Computed values

fluorine interstitial impurity at the Σ3 (111)[1-10] symmetric tilt grain boundary of CsCl-type RhAl, one solute atom per 0.61 nm² | DFT-PBEsol (remark: not checked against measurements) | energy of the solute at its most stable segregation site minus that at an interstitial site in bulk RhAl: -2.04 eV